crystal & space group & case & method & remark & result \\
\hline
ZrNbMn$_2$ & #225 & (1 1 0) surface plane, d$_{slab}$ = 8.7 Å & HSE & - & WF 4.04 eV \\
Ba$_2$CuGe$_3$ & #69 & neutral point defect $\mathrm{V_{Ba}}$ (next to 2 Cu and 10 Ge), 24 atoms per supercell & r²SCAN & - & electronic density of states near the Fermi level (within about 0.4 eV) 0.397 states/eV per atom \\
InGa$_4$P$_5$ & #160 & (11-20) surface plane, d$_{slab}$ = 5.9 Å & MACE-MPA-0+D3(BJ) (machine-learned potential) & - & γ$_{surf}$ 0.91 J/m2 \\
TaRhP & #62 & - & r²SCAN & - & lattice constant a 6.311 Å; unit cell dimension b 3.734 Å; cell parameter along the c axis 7.161 Å; ρ$_{calc}$ 12.39 g/cm3; average nearest-neighbor distance ⟨d$_{NN}$⟩ 2.412 Å; closest atom–atom distance 2.336 Å \\
WMo$_4$Se$_{10}$ & #8 & nanosheet, layer count 1 & r2SCAN+SOC & - & E$_{vac}$ − E$_{CBM}$ 3.93 eV \\
BaCaMgAu2 & I-4m2 & Ag substituting for Mg, 1 in 5 & HSE & - & electronic density of states near the Fermi level (within about 0.4 eV) 0.503 states/eV per atom \\
Ir$_2$Rh$_3$ & #2 & neutral point defect $\mathrm{V_{Rh}}$ (site 3 of 3), 30 atoms per supercell & HSE & - & electronic density of states near the Fermi level (within about 0.4 eV) 0.836 states/eV per atom \\
Hf$_2$SSe$_3$ & #156 & point defect $\mathrm{Ta_{Hf}}$ (next to 3 S and 3 Se), 1 out of 8 & LDA & doubtful: the moment doesn't fit the electron count, so bands are partly filled on this k-mesh & M$_{tot}$ per cell 0.587 μB; maximum site-projected spin moment 0.232 μB \\